DFT results

Task: estimate the HSE06 result for neutral interstitial indium in ordered In₀.₂₅Al₀.₇₅P [Cm] (48-atom cell).
Answer: calculated width of the largest electronic gap close to E_F 1.397 eV and calculated HOMO-LUMO gap 0.000 eV

Task: estimate the N12-SX result for Bi substituting for Al in Al6Ge5 [R-3c] (2.78% Bi).
Answer: calculated width of the largest electronic gap close to E_F 0.419 eV and calculated HOMO-LUMO gap 0.419 eV

Q: What does SCAN give for a neutral Al-on-Ga antisite in Li3AlGa2O6 [C2/m] (36-atom cell)?
A: The calculated width of the largest electronic gap close to E_F is 5.390 eV and the calculated HOMO-LUMO gap is 5.390 eV.

Task: estimate the HSE06+D3(BJ) result for MgSn₂ZnO₄ [Pm].
Answer: calculated width of the largest electronic gap close to E_F 2.291 eV and calculated HOMO-LUMO gap 2.291 eV

Task: estimate the rSCAN result for Be₂Ge₂P₃As [C2].
Answer: calculated width of the largest electronic gap close to E_F 1.031 eV and calculated HOMO-LUMO gap 1.031 eV

Task: estimate the HSE06 result for a substitutional indium impurity at the tin site (6-fold site) in SrSn₂Te₃ [Pmc2₁] (1 in 8).
Answer: calculated width of the largest electronic gap close to E_F 0.462 eV and calculated HOMO-LUMO gap 0.000 eV

Task: estimate the HSE06 result for neutral interstitial phosphorus in Ga₃PAs₂ [Pm] (24-atom cell).
Answer: calculated width of the largest electronic gap close to E_F 0.298 eV and calculated HOMO-LUMO gap 0.000 eV

Q: What does DD-r2SCANH give for a substitutional nitrogen impurity at the oxygen site (site 5 of 8) in Mg₂Sc₃GaO₈ [Cm] (1 in 16) (remark: doubtful)?
A: The calculated width of the largest electronic gap close to E_F is 3.877 eV.

Task: estimate the HSE06 result for a substitutional chlorine impurity at the selenium site in Y₂CdSe₄ [I4₁/amd] (1 in 16).
Answer: calculated width of the largest electronic gap close to E_F 1.556 eV and calculated HOMO-LUMO gap 0.000 eV

Q: What does HSE06 give for ordered Sn₀.₁₂₅Ge₀.₂₅Si₀.₆₂₅ [Pmm2]?
A: The calculated width of the largest electronic gap close to E_F is 0.865 eV and the calculated HOMO-LUMO gap is 0.865 eV.

Task: estimate the HSE06 result for a substitutional zirconium impurity at the erbium site in RbErO₂ [R3̄m] (1 in 7).
Answer: calculated width of the largest electronic gap close to E_F 5.036 eV and calculated HOMO-LUMO gap 0.000 eV

Task: estimate the HSE06 result for neutral interstitial palladium in Rb₂PdF₃Cl [Amm2] (28-atom cell) (remark: doubtful).
Answer: calculated width of the largest electronic gap close to E_F 1.832 eV